First-principles data

Formula; Symmetry; Functional; Nearest neighbours (Pt–Ga) [Å]; Nearest neighbours (Au–Ga) [Å]
orthorhombic PtAu₂Ga₆; No. 71; r2SCAN meta-GGA; 2.56; 2.63